DFT results

Calculations on the band of the symmetric Mo-F stretch of F bonded to Mo (one mode per cell) at the reacting site after the step O-H* + MoF6 → O-MoF5* + HF on OH-covered monoclinic HfO2(-111) (2.3 terminal OH nm⁻², 2.3 bridging OH nm⁻²) (supercell cross-section 1.3 nm²) with DFT-PBEsol (remark: not checked against measurements; other bonds also changed, which the equation doesn't show; the product may have lower forms) yield an infrared intensity (per cell, field normal to the surface) of 70 km/mol.

With DFT-PBEsol, we obtain for the band of the Hf-O stretch of O bonded to Ge and Hf (mixed with the motion of the slab's own bonds; Ge-O stretch of O bonded to Ge and Hf; 2 modes per cell) at the reacting site after the step O-H* + Hf(NEtMe)4 → O-Hf(NEtMe)3* + HNEtMe on Ge(100)-(2×1), with one OH and one H on each dimer, and every OH on the same side of the row (1.3 nm² cell) (remark: not checked against measurements; the product may have lower forms) an infrared intensity (per cell, field normal to the surface) of 2.0 km/mol.